First-principles data

1. rhombohedral Na2Hf3Cl8 (No. 160): DFT-PBEsol harmonic mean of the directional hole effective masses 1.573 m_0
2. orthorhombic Hf2GeSiO8 (No. 35), [001], [100] shear strain component = +5.4%: DFT-r2SCAN harmonic mean of the directional hole effective masses 2.049 m_0, strain-induced change in total energy 12.14 meV/atom, shearing stress 6.938 GPa
3. trigonal Mg4GeSiO8 (No. 156), -1.6% [0001] uniaxial strain: WC harmonic mean of the directional hole effective masses 3.426 m_0
4. Hf2Se3S, sheet, +0.8% uniaxial strain along a shortest lattice vector: DFT-PBEsol harmonic mean of the directional hole effective masses 0.182 m_0, strain-induced change in total energy 0.400 meV/atom, 2D uniaxial stress σ (positive in tension) 0.579 N/m
5. tetragonal ordered Cd0.5Hg0.5I2 (No. 115): PBEsol+D3(BJ) harmonic mean of the directional hole effective masses 0.435 m_0
6. monoclinic SnGe3Si2N8 (No. 6), [001], [010] shear strain component = +3%: DFT-PBE (remark: doubtful) harmonic mean of the directional hole effective masses 1.569 m_0
7. rhombohedral Cd2In3GaO8 (No. 166): DFT-PBE (remark: doubtful) harmonic mean of the directional hole effective masses 1.583 m_0
8. TiNiSi (F-43m): DFT-PBEsol harmonic mean of the directional hole effective masses 1.138 m_0, G_H 100.9 GPa, Young's modulus (Voigt–Reuss–Hill average) 253.3 GPa, stiffness matrix element C11 291.6 GPa, stiffness matrix element C12 113.1 GPa
9. hexagonal lithium peroxide (No. 194), +1.5% (0001) biaxial strain, out-of-plane dimension fixed: DFT-PBEsol (remark: doubtful) harmonic mean of the directional hole effective masses 2.658 m_0
10. monoclinic Sb2S3 (antimony trisulfide) (No. 12): PBE+D3(BJ) harmonic mean of the directional hole effective masses 0.473 m_0
11. rhombohedral Pb2ZrTiO6 (PZT 50/50) (No. 160): DFT-PBEsol harmonic mean of the directional hole effective masses 0.617 m_0
12. GaVO4 (P-421m): DFT-PBEsol (remark: doubtful) harmonic mean of the directional hole effective masses 3.070 m_0
13. tetragonal CuAlCl4 (cuprous aluminum tetrachloride) (No. 112): DFT-r2SCAN harmonic mean of the directional hole effective masses 2.816 m_0
14. trigonal Ga5AlP6 (No. 156), -1% [1-100] uniaxial strain: GLLB-SC harmonic mean of the directional hole effective masses 0.310 m_0
15. B3 aluminum phosphide, -0.8% (001) biaxial strain: PBEsol+D3(BJ) harmonic mean of the directional hole effective masses 0.373 m_0, strain-induced change in total energy 1.067 meV/atom, mean in-plane stress (negative in compression) -1.036 GPa
16. InGaAl2N4 (Pm), -2.4% biaxial strain in the (010) plane: DFT-PBEsol harmonic mean of the directional hole effective masses 0.624 m_0, strain-induced change in total energy 15.39 meV/atom, mean in-plane stress (negative in compression) -8.501 GPa